First-principles data

SrCo₂Ge₂ (space group #139)
functional: r2SCAN meta-GGA
E_form: -0.36 eV per atom

ZrCuSiP (space group #129)
functional: phonons alone in PBEsol, at 300 K
electron λ_mfp(300 K): 21.9 nm

Cs₂SiSb₂ (space group #72)
functional: r2SCAN+rVV10
density: 4.24 g/cc
signed distance to the hull of all other phases (positive above): 40 meV atom⁻¹
cohesive energy per atom: 2.85 eV per atom

MgTeO₄ (space group #109)
functional: r2SCAN meta-GGA
reflectivity at 58.4 nm (TDDFT): 18.5 %
reflectivity at 30.4 nm (TDDFT): 0.58 %
TDDFT absorption depth at 58.4 nm: 6.2 nm
TDDFT absorption depth at 30.4 nm: 21.7 nm

LuSeF (space group #62)
functional: r2SCAN meta-GGA
E_form: -3.07 eV per atom

YSiH (space group #141)
functional: r2SCAN meta-GGA
intrinsic resistivity at 300 K: 44.2 uOhm cm

NdGaSb₂ (space group #20)
functional: r2SCAN+rVV10
E_form: -0.78 eV per atom

delafossite AgTaN₂ (space group #166)
functional: r2SCAN+rVV10
cell volume per atom: 13.3 Å³ per atom

Be2(BO3)(ClO2) (space group C2)
functional: r2SCAN+rVV10
E_form: -2.03 eV per atom

MnBr₂ (space group #227)
functional: r2SCAN+U+rVV10
magnetization M: 0.00 μB/atom

LiLuS2 (space group R-3m)
functional: HSE06 hybrid DFT
magnetization M: 0.00 μB/atom

CaYPd₄Au₂ (space group #139), wavelength: 633, thickness: 10
functional: r2SCAN meta-GGA
minimum principal-axis plasma energy ħω_p,min: 4.33 eV
reflectance at 633 nm: 57 %
−Re(ε)/Im(ε) at a wavelength of 633 nm: 0.00
L*: 78
CIELAB red–green component: 3
CIE b*: 2

Li₆MgO₄ (space group #166)
functional: HSE06 hybrid DFT
theoretical smallest direct band-gap energy E_g,dir: 6.87 eV

AlWO₄ (space group #12)
functional: HSE06 hybrid DFT
theoretical smallest direct band-gap energy E_g,dir: 2.40 eV

SrIn2O4 (space group Fd-3m)
functional: HSE06, of the electrons alone, at long wavelengths
refr. index: 1.887
n_max − n_min: 0.000

C₃SeCl (space group #13)
functional: r2SCAN+D4
density: 2.80 g/cc
signed distance to the hull of all other phases (positive above): 363 meV atom⁻¹

Ir₄SnSi₂ (space group #140)
functional: r2SCAN meta-GGA
density: 14.11 g/cc
signed distance to the hull of all other phases (positive above): 248 meV atom⁻¹
cohesive energy per atom: 6.18 eV per atom
density of states at the Fermi energy: 0.57 per eV per atom

Hf₂ZrZnN (space group #63)
functional: r2SCAN+rVV10
theoretical electronic band gap: 0.00 eV

Zr₂TcAg (space group #123)
functional: DFT (PBE)
density: 8.39 g/cc
signed distance to the hull of all other phases (positive above): -17 meV atom⁻¹
cohesive energy per atom: 5.72 eV per atom
density of states at the Fermi energy: 1.02 per eV per atom

Bi2Te3 (space group C2/m), temperature: 300
functional: Boltzmann equation in PET-MAD (on a structure that the potential relaxed and DFT didn't)
MLIP-BTE ⟨κ_lat⟩ at 300 K: 0.90 W/(m K)
average isotopically pure lattice thermal conductivity at 300 K (BTE, machine-learning potential): 0.90 W/(m K)
phonon ⟨Γ/ω⟩ at 300 K (MLIP, BTE): 3.0 %
MLIP-BTE mean free path Λ_50 at 50% thermal conductivity accumulation at 300 K: 15.9 nm
measured: Bi2Te3 (R-3m): thermal conductivity 1.98 W/(m K) (p-type)

Li₂ZnGeO₄ (space group #7)
functional: r2SCAN, static, by perturbation theory
zero-frequency second-order non-linear optical coefficient d of the powder: 0.59 pm/V
static SHG coefficient d for parallel polarizations in the optimal direction: 1.29 pm/V

AgCdF₃ (space group #161)
functional: HSE06 hybrid DFT
theoretical electronic band gap: 3.13 eV

RhNbO₄ (space group #109)
functional: derived from perturbation theory for the dielectric response (r2SCAN)
refractive index for light polarised along the slowest principal axis: 2.96
largest principal Born effective charge of Nb: 8.17 e

ZnSiSb₂ (space group #122)
functional: r2SCAN+rVV10
electron density-of-states effective mass: 0.85 m_e
electron effective mass in the lightest direction: 0.21 m_e
maximum directional electron effective mass: 0.26 m_e
energy separation to the next conduction band at the CBM: 0.03 eV
hole DOS mass: 0.37 m_e
effective hole mass m_h* along the direction of smallest mass: 0.25 m_e

Na₃YF₆ (space group #2)
functional: r2SCAN, at 0 K, by one route
P_sp: 0.0 μC/cm2

TlInCl₂ (space group #38)
functional: DD-RSH-CAM with spin-orbit coupling
theoretical electronic band gap: 2.11 eV

CaCdPI (space group #186)
functional: r2SCAN meta-GGA
density: 4.39 g/cc
signed distance to the hull of all other phases (positive above): 69 meV atom⁻¹
cohesive energy per atom: 3.03 eV per atom

ZnZr(BO₃)₂ (space group #148)
functional: r2SCAN+rVV10
E_form: -2.77 eV per atom

HfZrBI₂ (space group #156), wavelength: 633, thickness: 10
functional: r2SCAN meta-GGA
minimum principal-axis plasma energy ħω_p,min: 0.73 eV
transparency bandwidth above the lowest plasmon energy: 0.00 eV
reflectance at 633 nm: 30 %
−Re(ε)/Im(ε) at a wavelength of 633 nm: 0.00
L*: 53
CIELAB red–green component: 13

Rb₆W₂MoO₁₂ (space group #12)
functional: HSE06 hybrid DFT
theoretical electronic band gap: 6.15 eV

Th₃Pd₅ (space group #189)
functional: r2SCAN+rVV10, from the Fermi surface
average plasma frequency ω_p: 3.40 eV

ScNi2B2C (space group I4/mmm)
functional: DFT (PBEsol)
intrinsic resistivity at 300 K: 45.3 uOhm cm